ωB97X-D3(BJ) run on gaseous Hf(NMe2)3(OEt)⁺, doublet, cation of: tris(dimethylamido)(ethoxo)hafnium finished: largest N-Hf-O angle = 117 degrees